r2SCAN+rVV10 predicts that the (0001) surface plane of hcp Sc [P6₃/mmc] has a specific surface energy of 1.42 J/m2.

r2SCAN+rVV10 predicts that the (311) surface of Er2MgSe4 [Fd-3m] has a specific surface energy of 0.84 J/m2.

DFT-r2SCAN gives the (001) surface plane of CHf₄N₄ [I4/m] a specific surface energy of 1.81 J/m2.

DFT-r2SCAN gives the (001) surface plane of Bi₅Ir₂O₁₂ [C2/m] a specific surface energy of 0.37 J/m2.

DFT-r2SCAN predicts that the (310) surface plane of NV₈ [P4₂/mnm] has a specific surface energy of 2.98 J/m2.

DFT-PBEsol gives the (110) surface plane of chalcopyrite BCuSe₂ [I-42d] a specific surface energy of 0.34 J/m2.

r2SCAN+rVV10 predicts that the (310) surface plane of Al₂Fe₃Ge [C2/m] has a specific surface energy of 1.54 J/m2.

r2SCAN+rVV10 predicts that the (201) surface plane of Bi₃GeSe₆ [Cmc2₁] (remark: perhaps lowered by a distortion) has a specific surface energy of 0.30 J/m2.

DFT-r2SCAN predicts that the (331) surface plane of Co₄TiZr [F-43m] has a specific surface energy of 2.47 J/m2.

DFT-r2SCAN predicts that the (011) surface plane of Mo₃Si₃W₂ [Ibam] has a specific surface energy of 2.40 J/m2.

r2SCAN+U gives the (01-12) surface of BaNi2(AsO4)2 [R-3] a specific surface energy of 0.74 J/m2.

DFT-r2SCAN gives the (110) surface plane of CrMg₇O₃₂Sc₁₆ [P-43m] a specific surface energy of 1.71 J/m2.